{"formula": "cubic Ni4CoGeO8", "sg": "F-43m", "xc": "hybrid DFT (HSE06)", "net magnetization [μB/atom]": 0.2}
{"formula": "tetragonal Pb2TiO6", "sg": "P42/mnm", "xc": "r2SCAN+U+rVV10", "net magnetization [μB/atom]": 0.0}
{"formula": "hexagonal FrWCl7", "sg": "P63/mmc", "xc": "DFT (r2SCAN)", "net magnetization [μB/atom]": 0.0}
{"formula": "monoclinic GaNb3N6", "sg": "Cm", "xc": "DFT (r2SCAN)", "net magnetization [μB/atom]": 0.0}